With SevenNet-l3i5 (machine-learned potential), we obtain for orthorhombic TiRu3Al6 (Amm2, #38) (at 20 GPa) a mean atomic volume of 12.9 Å³ per atom.
Calculations on Zr2AlC MAX phase (P6_3/mmc, #194) with PBEsol yield a formation energy per atom of -0.72 eV per atom.
Calculations on trigonal InGaAlN3 (P3m1, #156) (+1.5% biaxial strain in the (0001) plane) with r²SCAN yield a me* of 0.18 mₑ.
Calculations on tetragonal LiSrMn2F8 (I422, #97) with r²SCAN yield a net spin moment of 0.00 μ_B/atom.
Calculations on monoclinic SnSi7 (Cm, #8) (+4.5% uniaxial strain along [100]) with PBEsol yield a calculated band gap Eg of 0.00 eV.
With PBE, we obtain for Pb2TeS (P4/mmm) a lattice parameter a of 4.472 Å, a lattice parameter c of 6.329 Å, a mass per unit volume of 7.532 g/cc and an average nearest-neighbor distance of 3.162 Å.
Calculations on a sheet of GaTe (+2% biaxial strain in its plane) with HSE06@PBE yield a calculated minimum direct band gap of 2.043 eV.
Calculations on SnGeO3 (Cm) with HSE06@PBE (remark: doubtful: the step to a band edge, which was taken from another method's bands, may not hold here) yield a calculated band gap Eg of 0.35 eV.
Calculations on orthorhombic SnGe3O8 (Cmmm, #65) (-4.5% uniaxial strain along [001], other dimensions held) with r²SCAN+D3(BJ) yield a me* of 0.29 mₑ.
Calculations on hexagonal Ni2SeS (P-6m2, #187) (on the lattice of V2SeS) with PBE yield an electronic density of states near the Fermi level (within about 0.2 eV) of 0.769 states/eV per atom and a mean magnitude of the group velocity on the Fermi surface of 3.029 10⁵ m/s.
With r²SCAN, we obtain for monoclinic Ti6C5 (C2/m, #12) a mean bond length between the Ti site and its 5 nearest neighbours of 2.152 Å.
Calculations on cubic ThY (Pm-3m, #221) with PBEsol yield a mean atomic volume of 30.8 Å³ per atom.